Calculated properties

- amorphous-phase InGaZnO4, O atom (bonded to 1 In and 2 Ga; to 2 In and 2 Ga without the defect; 3.73 Å from the defect) at an O vacancy (charge +2; the missing O was bonded to 3 In and 1 Zn; nearest metals Zn at 1.7 Å, In at 2.2 Å, In at 2.3 Å, Ga at 3.1 Å and Ga at 3.3 Å): DFT (r2SCAN) (remark: such values missed their lab check; a learned potential made the glass; includes a lasting rearrangement of the glass) quadrupole coupling C_Q of ¹⁷O -2.70 MHz, field-gradient asymmetry η 0.26
- amorphous In-Ga-Zn oxide (In:Ga:Zn = 10:1:1), O atom (bonded to 4 In; 2.65 Å from the defect) at an O vacancy (charge +2; the missing O was bonded to 4 In; nearest metals In at 2.3 Å, In at 2.4 Å, In at 2.4 Å, In at 2.8 Å and In at 3.4 Å): DFT (r2SCAN) (remark: such values missed their lab check; a learned potential made the glass) quadrupole coupling C_Q of ¹⁷O 1.89 MHz, field-gradient asymmetry η 0.89
- amorphous InGaZnO_x (In/Ga/Zn molar ratio 4/2/3), O atom (bonded to 1 In, 1 Ga and 1 Zn; 2.78 Å from the defect) at an O vacancy (charge +2; the missing O was bonded to 2 In and 2 Ga; nearest metals Ga at 2.3 Å, In at 2.3 Å, Ga at 2.6 Å, In at 2.6 Å and In at 3.4 Å): LAK on r²SCAN geometries (remark: such values missed their lab check; a learned potential made the glass) quadrupole coupling C_Q of ¹⁷O 2.45 MHz
- amorphous indium zinc oxide with an atomic In:Zn ratio of 1:5, O atom (neighbours Zn at 1.93 Å (which has 4 O), Zn at 1.96 Å (4 O), In at 2.12 Å (5 O); 2.46 Å from the defect) at interstitial H (charge -1; as H on metal; nearest metals Zn at 1.6 Å, Zn at 1.7 Å, Zn at 2.7 Å, Zn at 2.8 Å and In at 2.8 Å): LAK on r²SCAN geometries (remark: such values missed their lab check; a learned potential made the glass; usually not the lowest form at this charge) quadrupole coupling C_Q of ¹⁷O 2.30 MHz, field-gradient asymmetry η 0.82
- amorphous indium zinc oxide with an atomic In:Zn ratio of 5:1, O atom (bonded to 4 In at 2.11 to 2.29 Å), pristine, quenched model 2: HSE06 on r²SCAN geometries (remark: such values missed their lab check; a learned potential made the glass) quadrupole coupling C_Q of ¹⁷O 3.23 MHz
- amorphous InGaZnO_x (In/Ga/Zn molar ratio 4/1/1), O atom (bonded to 4 In; 3.33 Å from the defect) at an O vacancy (charge 0; the missing O was bonded to 2 In and 1 Ga; nearest metals In at 1.6 Å, In at 1.8 Å, Ga at 2.8 Å, In at 3.2 Å and In at 3.9 Å): HSE06 on r²SCAN geometries (remark: such values missed their lab check; a learned potential made the glass; includes a lasting rearrangement of the glass) quadrupole coupling C_Q of ¹⁷O 3.02 MHz
- amorphous gallium zinc oxide with an atomic Ga:Zn ratio of 5:1, O atom (bonded to 3 Ga; 3.74 Å from the defect) at interstitial H (charge +1; as a hydroxyl; nearest metals Ga at 2.5 Å, Zn at 2.6 Å, Ga at 2.8 Å, Ga at 3.4 Å and Zn at 3.5 Å): DFT (r2SCAN) (remark: such values missed their lab check; a learned potential made the glass; includes a lasting rearrangement of the glass) quadrupole coupling C_Q of ¹⁷O 5.60 MHz, field-gradient asymmetry η 0.62
- amorphous InGaZnO_x (In/Ga/Zn molar ratio 2/1/1), O atom (bonded to 1 In and 2 Zn; 3.00 Å from the defect) at interstitial H (charge -1; as a hydroxyl; nearest metals Ga at 2.3 Å, Ga at 2.4 Å, Zn at 2.6 Å, Zn at 2.6 Å and Zn at 2.6 Å): DFT (r2SCAN) (remark: such values missed their lab check; a learned potential made the glass; it may ionize in a larger cell; metals trap two of the electrons, and in HSE06 such forms are almost never as stable as charge +1) quadrupole coupling C_Q of ¹⁷O 2.83 MHz, field-gradient asymmetry η 0.60